Simulation summary

At the PBEsol level, Mg2Rh [I4/mcm] shows a formation enthalpy of -0.3 eV atom⁻¹.
According to r2SCAN, orthorhombic AuGaSSe [I212121] has a formation enthalpy of -0.4 eV atom⁻¹.
At the vdW-DF2 level, Mo3TiC2Ge2 [P3m1] shows a formation enthalpy of -0.2 eV atom⁻¹.
At the BEEF-vdW level, cubic HfZrMoIr [F-43m] shows a formation enthalpy of -0.6 eV atom⁻¹.
At the HSE06 level, tetragonal Re3Si4 [I4/mmm] shows a formation enthalpy of -0.3 eV atom⁻¹.
At the PBEsol level, La2YCd3 [P-3m1] shows a formation enthalpy of -0.3 eV atom⁻¹.
According to r2SCAN, cubic Ti3Ga [Pm-3n] has a formation enthalpy of -0.3 eV atom⁻¹.
At the LDA level, tetragonal NaCdPSe4 [I-4] shows a formation enthalpy of -0.4 eV atom⁻¹.
According to HSE06, LaCuS2 [Pmma] has a formation enthalpy of -1.5 eV atom⁻¹.
According to PBEsol, tetragonal HfCr5Ga2 [P-4m2] has a formation enthalpy of 0.0 eV atom⁻¹.
At the PET-OMat-S (machine-learned potential) level, RbSrMgIn [F-43m] shows a formation enthalpy of 0.1 eV atom⁻¹.
At the r2SCAN+SOC level, ScPdAuSn [F-43m] shows a formation enthalpy of -0.7 eV atom⁻¹.